Computed values

As13Ho14Si3 in P-3m1, No. 164, species: O2 by r2SCAN meta-GGA -> energy liberated on incorporation of O2 10.57 eV per molecule, relative mass taken up as O2 in the first step 0.7 %
ZrNb2S6 in P63/mcm by r²SCAN+rVV10 (remark: the magnetic order is undecided) -> net magnetization 0.2 μ_B/atom
Ag3CaLa in Cmcm, No. 63 by r2SCAN meta-GGA -> shear modulus G 15 GPa, Young modulus 41 GPa
Ba2O32Ta15 in R-3, No. 148 by r²SCANh -> net magnetization 0.0 μ_B/atom
AsPdSb in P2_13, No. 198 by r²SCAN+rVV10 -> shear modulus G 49 GPa, Young modulus 127 GPa
CuSbZr in F-43m, No. 216 by r2SCAN meta-GGA -> enthalpy of formation -0.2 eV per atom
Au4BaLa4(010) slab in Immm, No. 71 by r2SCAN meta-GGA -> work function 2.1 eV
La3N6Ta2 in I4/mmm, No. 139 by r2SCAN meta-GGA -> theoretical electronic band gap 0.0 eV